Simulation summary

revPBE run on MoIr [R-3m], (10-10) face, 3.9 Å slab (remark: doubtful: it includes the strain energy of another functional's geometry) finished: specific surface energy = 2.78 J/m²
PBE run on Ti2ZnSn [Pmmm], (110) surface, 4.7 Å film finished: specific surface energy = 1.33 J/m²
MEAM (force field) run on hcp Rh [P63/mmc], (10-11) face, 8.3 Å slab finished: specific surface energy = 2.75 J/m²
r²SCAN run on KHg2 [Imma], (100) face, 10.2 Å slab finished: specific surface energy = 0.31 J/m²